DFT results

DFT (PBEsol) predicts that the (100) W3Mo surface [I4/mmm] (6.7 Å thick layer) has a surface energy of 3.5 J m⁻². r2SCAN meta-GGA predicts that the (110) WRhPt surface [I4mm] (11.7 Å thick layer) has a surface energy of 2.8 J m⁻².